Task: estimate the r²SCAN result for Al2SiO5 [Pnnm] (at 600 K).
Answer: 100 × F_cubic/F_harmonic at classical thermal displacements 17, 100 × τ_4ph⁻¹/τ_total⁻¹ for heat-carrying modes 11 and tunnelling contribution as a percentage of thermal conductivity 21